{"compound": "SbSeS", "space_group": "Cm", "method": "TM", "remark": "doubtful: it includes the strain energy of another functional's geometry", "enthalpy of mixing ΔH_mix from the C2/m end members SbSe2 and SbS2 [meV atom⁻¹]": 9.265}